Simulation summary

DFT-r2SCAN gives the (111) surface of Co2CrGa [Fm-3m] (ending in half a plane of Ga over Co) a surface energy of 2.73 J/m2.
DFT-r2SCAN gives the (103) surface of ZrFe2Si2 [I4/mmm] (ending in Fe over Si) a surface energy of 1.78 J/m2.
DFT-r2SCAN gives a (001)-oriented CuAsSe surface [Pbcn] (Cu termination above AsSe and Se) a surface energy of 0.39 J/m2.
DFT-r2SCAN gives a (20-1)-oriented V₄As₃ surface [C2/m] (half a layer of V termination above VAs) a surface energy of 1.36 J/m2.
DFT-r2SCAN gives the (010) surface of BaPtGa2 [Cmcm] (ending in Ba over 2 Ga) a surface energy of 0.67 J/m2.
r²SCAN+rVV10 gives the (110) surface of Rb4P21I [Cmcm] (ending in half a plane of P over I) a surface energy of 0.25 J/m2.
DFT-r2SCAN predicts that a (100)-oriented Sn₂OF₅ surface [C2/m] (F termination above F and F) has a surface energy of 0.39 J/m2.
DFT-r2SCAN gives a (10-1)-oriented TiSn₉O₂₀ surface [C2/m] (5 O termination above TiSn₉O₁₀) a surface energy of 1.25 J/m2.
DFT-r2SCAN predicts that the (0001) surface of LaScCu2Si2 [P-3m1] (ending in half a plane of La over Si) has a surface energy of 1.47 J/m2.
DFT-r2SCAN gives a (10-14)-oriented ordered Hf₀.₅Zr₀.₅N surface [R-3m] (HfZrN₂ termination above HfZrN₂) a surface energy of 1.62 J/m2.
DFT-r2SCAN predicts that the (10-10) surface of EuAl2Ge2 [P-3m1] (ending in half a plane of Eu over AlGe) has a surface energy of 1.00 J/m2.
DFT-r2SCAN predicts that the (100) surface of CdRh2O4 [Fd-3m] (ending in half a plane of Cd over 2 O) has a surface energy of 1.66 J/m2.
DFT-r2SCAN predicts that a (103)-oriented CeRh₂Ge₂ surface [I4/mmm] (Rh termination above Ge) has a surface energy of 1.17 J/m2.
DFT-r2SCAN gives a (0001)-oriented SrRu₂O₈ surface [R-3] (O termination above 3 O) a surface energy of 0.18 J/m2.
DFT-r2SCAN gives a (101)-oriented Pd₈Al₂₁ surface [I4₁/a] (Al termination above PdAl₂) a surface energy of 1.33 J/m2.
DFT-r2SCAN gives a (10-14)-oriented AgInS₂ surface [R-3m] (AgInS₂ termination above AgInS₂) a surface energy of 0.40 J/m2.
DFT-r2SCAN predicts that a (10-11)-oriented AlB2-type YB₂ surface (B termination above Y) has a surface energy of 1.80 J/m2.
DFT-r2SCAN predicts that a (110)-oriented Mn₂VAl surface [Fm-3m] (Mn₂VAl termination above Mn₂VAl) has a surface energy of 1.94 J/m2.
r²SCAN+rVV10 predicts that a (100)-oriented TmSb surface [Fm-3m] (TmSb termination above TmSb) has a surface energy of 0.79 J/m2.
DFT-r2SCAN gives a (110)-oriented CrB-type NiB surface (Ni termination above B) a surface energy of 2.05 J/m2.
DFT-r2SCAN gives a (0001)-oriented D019 WIr₃ surface (WIr₃ termination above WIr₃) a surface energy of 2.78 J/m2.
DFT-r2SCAN predicts that a (11-23)-oriented Ti₉O₂N₄ surface [P-3c1] (half a layer of O₂N₄ termination above 9 Ti) has a surface energy of 2.07 J/m2.
DFT-r2SCAN gives a (111)-oriented LaIr₂ surface [Fd-3m] (half a layer of Ir termination above La) a surface energy of 1.75 J/m2.
DFT-r2SCAN predicts that the (011) surface of CuInTiS4 [Imma] (ending in half a plane of In over Cu) has a surface energy of 0.54 J/m2.
DFT-r2SCAN predicts that a (11-1)-oriented Sr₅Si₂N₆ surface [C2/c] (Sr termination above N) has a surface energy of 0.91 J/m2.
r²SCAN+rVV10 predicts that a (101)-oriented Tl₅Se₂I surface [I4/mcm] (half a layer of Tl termination above Se) has a surface energy of 0.32 J/m2.
DFT-r2SCAN gives the (100) surface of AlVO4 [C2221] (ending in Al over 2 O) a surface energy of 1.15 J/m2.
r²SCAN+U+rVV10 predicts that the (010) surface of CrF5 [Pbcm] (ending in half a plane of F over F) has a surface energy of 0.24 J/m2.
DFT-r2SCAN predicts that the (011) surface of PbP7 [P21/c] (ending in P over Pb) has a surface energy of 0.29 J/m2.
r²SCAN+rVV10 gives a (010)-oriented NaAlI₄ surface [Pnma] (half a layer of I termination above NaAlI₂) a surface energy of 0.12 J/m2.
DFT-r2SCAN predicts that a (010)-oriented Ca₃Sn₂O₇ surface [Cmc2₁] (4 O termination above 3 O) has a surface energy of 1.27 J/m2.
DFT-r2SCAN predicts that a (101)-oriented K₂PO₃F surface [Pnma] (F termination above F) has a surface energy of 0.34 J/m2.